{"compound": "tetragonal Cu2O4W", "space_group": "#141", "method": "r2SCAN+U", "heat of formation [eV/atom]": -1.39}
{"compound": "tetragonal N4OTi4", "space_group": "#87", "system": "(001)-oriented surface", "method": "PBEsol", "E_surf [J/m²]": 1.33}
{"compound": "tetragonal Ag2MgSe4Si", "space_group": "#82", "method": "r2SCAN", "magnetic moment [μ_B/atom]": 0.00}
{"compound": "cubic double perovskite AlO6SbSr2", "system": "(100)-oriented surface", "method": "r2SCAN", "E_surf [J/m²]": 1.41}
{"compound": "tetragonal Be7HgTe10Zn2", "space_group": "#115", "method": "r2SCAN+rVV10", "crystal density [g/cm^3]": 5.61, "decomposition energy (negative if stable) [meV atom⁻¹]": 27, "cohesive energy per atom [eV/atom]": 3.22}
{"compound": "hexagonal HfN2Sc", "space_group": "#194", "method": "r2SCAN, for the best-conducting or the mean polarisation", "remark": "above a zero of ε1 at 0.96 eV that is too damped to count", "lowest plasmon energy for the most conductive or the average polarisation [eV]": 14.37}
{"compound": "monoclinic V5S8 (pentavanadium octasulfide)", "space_group": "#12", "method": "HSE06", "calculated band-gap energy [eV]": 0.39}
{"compound": "orthorhombic O4RuV", "space_group": "#65", "method": "r2SCAN", "B0 [GPa]": 254}